DFT results

CuPd₂Sn in P4/mmm, no. 123, Pb_Sn center, doped with 12.5% lead by BLYP => D(E) averaged from about 0.4 eV below to about 0.4 eV above E_F 0.427 states/eV per atom
BMg₂Ni₃ in R-3m, no. 166, Mg_Ni⁰ center, 24-atom cell, μ_i = μ_i(pure element) by LDA (remark: doubtful: it includes the strain energy of another functional's geometry) => defect formation energy 1.18 eV
ScTi3Co16Au4 in P-43m by r2SCAN (remark: doubtful) => crystal density 10.33 g/cc, average distance from each atom to its closest neighbor 2.493 Å, lattice constant a 6.756 Å, mean nearest-neighbour (NN) distance of titanium for a coordination number of 16 2.822 Å, mean nearest-neighbour (NN) distance of scandium for a coordination number of 16 2.860 Å
ordered AlAs₀.₆Sb₀.₄ in R3m, no. 160, As_Al⁰ center (site 5 of 5), 40 atoms/cell by CAM-B3LYP+SOC => calculated widest DOS gap near the Fermi level E_F 2.438 eV, calculated HOMO-LUMO energy gap ΔE_HL 2.438 eV
BRh₂Zn in P2₁/m, no. 11 by HSE06 => D(E) averaged from about 0.4 eV below to about 0.4 eV above E_F 0.246 states/eV per atom
B₂Ca₂O₇Si in P-42₁m, no. 113 by HSE06 => calculated direct band gap 7.823 eV
MgRh₂Zn₂, (100) thin film, ca. 14 Å thick, in the ordered crystal's own setting, outermost Zn sites occupied by Cd by PBEsol => D(E) averaged from about 0.2 eV below to about 0.2 eV above E_F 0.479 states/eV per atom
Mg3Zn8Sn in P3m1, neutral Zn vacancy (site 2 of 4), 36-atom cell by r2SCAN => D(E) averaged from about 0.4 eV below to about 0.4 eV above E_F 0.283 states/eV per atom
(100)-oriented AsNSr₂Zn surface in P2₁/m, no. 11, film thickness 6.5 Å by PBEsol => conduction band minimum below the vacuum level 1.88 eV
Mg3N2 in R-3c, (11-20) surface, 10.8 Å film by HSE06 => average distance from each atom to its closest neighbor 2.046 Å, film thickness measured between the outermost atomic centers 9.782 Å, min. internuclear distance 1.937 Å
Pd3Au4 in Immm by HSE06 => calculated E_gap 0.00 eV
Al₆Ge₂Rh in P-62m, no. 189 by HSE06 => calculated E_gap 0.00 eV